DFT results

Compound; Symmetry; System; Method; Theoretical band gap [eV]
Hf2Zr3Se4Te6; Cm; -3% uniaxial strain along [100]; r2SCAN+D3(BJ); 0.00
C3H20N4S10; Fmm2; at 1 GPa; PBE0; 3.20
Al2GeSe; I-42d; -2.4% biaxial strain in the (001) plane; r2SCAN; 1.33
WPd; P4/nmm; -; HSE06; 0.00